First-principles data

| formula | space group | theory | formation energy [eV/atom] |
|---|---|---|---|
| Ba3Cr2O8 | R-3m | B3LYP | -2.7 |
| orthorhombic lanthanum scandate | Pnma, orthorhombic | SCAN | -3.9 |